{"formula": "gas-phase oxidative insertion of Ir(cod)(acac) into CH3OH to form IrH(CH3O)(cod)(acac)", "case": "acac: acetylacetonate, cod: 1,5-cyclooctadiene", "xc": "transition-state theory with Eckart tunneling on PBE0-D3(BJ)//ωB97X-D3(BJ)", "remark": "the same calculation in ωB97M-V missed its lab check on rates; may be far slower at low pressure", "log10 of the rate constant in cm³ molecule⁻¹ s⁻¹ (100 °C, high-pressure limit)": -32.9, "log10 of the rate constant in cm³ molecule⁻¹ s⁻¹ (200 °C, high-pressure limit)": -29.1, "log10 of the rate constant in cm³ molecule⁻¹ s⁻¹ (300 °C, high-pressure limit)": -26.6, "log10 of the rate constant in cm³ molecule⁻¹ s⁻¹ (400 °C, high-pressure limit)": -24.8}
{"formula": "diamond cubic silicon", "case": "substitutional S neighboring substitutional Au, spin-polarized, total moment 1 μB at charge state 0 and 0 μB at charge state -1", "xc": "HISS", "remark": "such values missed their lab check", "relaxation energy (charge 0, from the geometry of charge -1) [eV]": 0.16, "Huang Rhys factor (charge 0, from the geometry of charge -1)": 9.4, "effective phonon energy (charge 0, along the 0/-1 configuration coordinate) [meV]": 17, "relaxation energy (charge -1, from the geometry of charge 0) [eV]": 0.14, "Huang Rhys factor (charge -1, from the geometry of charge 0)": 8.8, "effective phonon energy (charge -1, along the 0/-1 configuration coordinate) [meV]": 16}
{"formula": "O on C's site with added H near the interface of nitrided SiO2 on the polar faces of 4H-SiC", "case": "4H-SiC (0001) Si-face/SiO2 after nitridation, interface 1, 3.3 Å into the 4H-SiC", "xc": "r2SCAN", "remark": "one site in one model; this method missed its lab check", "Si-H bond length (charge state +1) [Å]": 1.467, "harmonic Si-H stretch wavenumber (charge state +1) [cm-1]": 2246, "anharmonic Si-H stretch wavenumber (charge state +1) [cm-1]": 2199, "harmonic Si-D stretch wavenumber (charge state +1) [cm-1]": 1616, "anharmonic Si-D stretch wavenumber (charge state +1) [cm-1]": 1591}
{"formula": "HfSiO4", "sg": "I41/amd", "case": "P on Si's site next to interstitial H, charge -1, spin 1/2, about C1 symmetry, nucleus: O with 1 Si at 1.63 Å and 2 Hf at 2.12 to 2.27 Å, 3.17 Å from the atom with the most spin", "xc": "DD-PBE0 on HSE06 geometries", "remark": "this charge is never the stable one", "isotropic ¹⁷O hyperfine coupling a [MHz]": -19.1, "axial ¹⁷O hyperfine coupling b (A∥ = a + 2b) [MHz]": -3.15, "net spin on the atom (in its Voronoi cell) [electrons]": 0.031}
{"formula": "gallium arsenide (GaAs)", "sg": "#216", "case": "interstitial Zn atom at the Ga-type core of the Frank partial of vacancy character, (111) stacking fault bounded by a 1/3⟨111⟩ partial running along ⟨110⟩, minimum-energy core found, linear defect density 1 per 16.0 Å", "xc": "r2SCAN", "remark": "this method missed its lab check in Si", "binding energy to the dislocation (positive if they attract, Fermi level at mid-gap, charge 0 at the core and +2 in the bulk) [eV]": 1.48, "binding energy to the dislocation (positive if they attract, charge +2) [eV]": 0.75, "binding energy to the dislocation (positive if they attract, charge 0) [eV]": 1.62}
{"formula": "Hf(CH3O)(MeCp)2N adsorbed on Hf/N-terminated HfN(100)", "xc": "RPBE//rev-vdW-DF2", "remark": "the same calculation in rev-vdW-DF2 missed its lab check", "formation energy (against Hf(s), CH4(g), H2O(g), NH3(g) and H2(g)) [eV]": 12.31}
{"formula": "H elimination from adsorbed CH3CHCH2 to adsorbed CH2CHCH2 on Si-terminated IrSi(011) (lattice axes b < a < c) carrying 15.3 preadsorbed Si/nm²", "case": "surface cell area 1.57 nm²", "xc": "harmonic transition-state theory on RPBE//rev-vdW-DF2", "remark": "the surface itself rearranges; an adsorbed state may be short-lived; the barrier may be too high, as the path starts above the reactants' lowest state; the layer is metastable", "log10 of the backward rate constant in s⁻¹ (300 °C, per site at unit coverages)": 2.4}
{"formula": "a-Ga-Zn-O (cation ratio Ga:Zn = 2:1)", "case": "O atom (bonded to 3 Ga; 2.64 Å from the defect) (the higher in coupling of 2 such) at an O vacancy holding one H (charge +1; as H on metal; the missing O was bonded to 2 Ga and 1 Zn; nearest metals Zn at 1.7 Å, Ga at 1.8 Å, Ga at 3.1 Å, Ga at 3.3 Å and Ga at 3.3 Å)", "xc": "HSE06 on r2SCAN geometries", "remark": "such values missed their lab check; a learned potential made the glass", "quadrupole coupling C_Q of ¹⁷O [MHz]": 5.56}
{"formula": "gaseous PtS", "case": "name: platinum monosulfide", "xc": "binary-encounter-Bethe (BEB) theory on G0W0 levels//ωB97X-D3(BJ)", "remark": "not checked against measurements", "peak total electron-impact ionization cross section [Å²]": 11.3, "electron energy at the peak of the ionization cross section [eV]": 66}
{"formula": "Fe_3 cluster on a 1T-SnS2 monolayer", "case": "lowest energy found, reactions with the surface allowed", "xc": "r2SCAN+rVV10", "remark": "this method missed its lab check; an atom lies within the surface; it reacts with the surface, and a lower structure may well be missing", "binding energy per atom against isolated adatoms (positive if bound) [eV]": 0.62, "energy per atom relative to the bulk metal [eV]": 0.57, "binding energy per atom against free atoms (positive if bound) [eV]": 4.32}
{"formula": "a-Ga-Zn-O (cation ratio Ga:Zn = 5:1)", "case": "Ga atom (bonded to 4 O; to 5 O without the defect; 3.99 Å from the defect) at an O vacancy (charge +2; the missing O was bonded to 2 Ga and 1 Zn; nearest metals Ga at 1.6 Å, Ga at 2.4 Å, Zn at 2.8 Å, Ga at 3.4 Å and Ga at 3.6 Å)", "xc": "r2SCAN", "remark": "such values missed their lab check; a learned potential made the glass", "quadrupole coupling C_Q of ⁷¹Ga [MHz]": 32.1, "field-gradient asymmetry η": 0.71}
{"formula": "the aqueous cleavage of the Ta-O bond of TaO(OH)2-OTaO(OH)2 (a cluster model of Ta2O5) by HO2⁻ (keeping its O-O bond)", "case": "3 further explicit waters, etchant at 1 mol/L, a path on which the metal first binds the new group", "xc": "r2SCAN-D4/SMD//B3LYP-D4", "remark": "this method missed its lab check; in ωB97M-V/SMD it lies below a neighboring minimum, so is no barrier from that side; includes the metal's uptake of water; the metal may hold too few waters; forms with a further bridge, which can be much lower, were left out", "Gibbs energy of the third transition state relative to the separated reactants (H transfer, 25 °C) [kJ/mol]": -166.9}
{"formula": "Ru(0001) + 1/4 ML O (hcp hollows, 2×2)", "case": "band of the bend of CH bonded to two C and Pt (the 4th highest in wavenumber of 5 such; 3 modes per cell) at the reacting site after the step Pt(MeCp)Me3 → C9H15Pt* + H* (Pt(MeCp)Me3 dissociates at a C-H bond of the ring's methyl), cell area 1.0 nm²", "xc": "r2SCAN+rVV10", "remark": "such values missed their lab check in r2SCAN+rVV10; the product may have lower forms", "harmonic wavenumber of the band's lowest mode [cm-1]": 900, "harmonic wavenumber of the band's highest mode [cm-1]": 916}
{"formula": "clean c(4×4)β surface of AlAs(001)", "case": "reaction SiH4(g) → SiH3* + H* (dissociative adsorption) at the two atoms of one dimer (bare As and bare As), mid-block dimer, 1.28 nm² cell", "xc": "rev-vdW-DF2//r2SCAN+rVV10", "remark": "not checked against measurements; other bonds change too", "reaction energy (from the separated reactants to the product) [eV]": 0.70}
{"formula": "the reaction HCHO* → HCO* + H* on Mo(110) precovered with 2.3 acac per nm²", "case": "1.75 nm² cell, acac: acetylacetonate", "xc": "harmonic transition-state theory on r2SCAN+rVV10//rev-vdW-DF2", "remark": "the same calculation in rev-vdW-DF2 missed its lab check on clean surfaces' barriers; the layer rearranges into a higher form than its reference, and a lower one may exist; the layer has a lower arrangement that the search missed", "log10 of the backward rate constant in s⁻¹ (300 °C, per site at unit coverages)": 5.6}
{"formula": "amorphous In-Ga oxide (In:Ga = 2:1)", "case": "In atom (bonded to 6 O; 2.89 Å from the defect) at interstitial H (charge -1; as a hydroxyl; nearest metals In at 2.4 Å, In at 2.5 Å, In at 2.5 Å, In at 2.9 Å and Ga at 3.2 Å)", "xc": "HSE06 on r2SCAN geometries", "remark": "such values missed their lab check, which had only other elements; a learned potential made the glass; it may ionize in a larger cell; metals trap two of the electrons, and in HSE06 such forms are almost never as stable as charge +1; includes a lasting rearrangement of the glass", "quadrupole coupling C_Q of ¹¹⁵In [MHz]": -326}